{"formula": "amorphous Si3N4 with 4.3 NH2 and 4.3 NH per nm²", "case": "reaction [C11H19O2]* + RuO4 → [C11H19O2]O2RuO2* at a full inhibitor layer of 2,2,6,6-tetramethyl-3,5-heptanedione (enol) (bound by Hthd + NH2* → C11H19O2* + NH3; 1.7 per nm²), 1.16 nm² cell", "xc": "r²SCAN+rVV10", "remark": "one patch of a glass that a learned potential made; the slab has a lower form", "reacting C-O distance at the transition state (shorter of two) [Å]": 2.00, "reacting C-O distance at the transition state (longer of two) [Å]": 2.10}
{"formula": "non-crystalline SiO₂ with 4.1 surface OH groups per square nanometer", "case": "reaction [C6H4N3]* + RuO4 → [C6H4N3]O2RuO2* at a full inhibitor layer of benzotriazole (bound by benzotriazole + OH* → C6H4N3* + H2O; 2.1 per nm²), 1.45 nm² cell", "xc": "r²SCAN+rVV10", "remark": "one patch of a glass that a learned potential made; the slab has a lower form", "reacting C-O distance at the transition state (shorter of two) [Å]": 1.94, "reacting C-O distance at the transition state (longer of two) [Å]": 2.09}
{"formula": "clean TiN(100) surface", "case": "reaction [C5H7O2]* + RuO4 → [C5H7O2]O2RuO2* at a full inhibitor layer of acetylacetone (enol) (bound by Hacac → C5H7O2* + ½ H2; 3.4 per nm²), 1.78 nm² cell", "xc": "r²SCAN+rVV10", "reacting C-O distance at the transition state (shorter of two) [Å]": 1.44, "reacting C-O distance at the transition state (longer of two) [Å]": 1.91}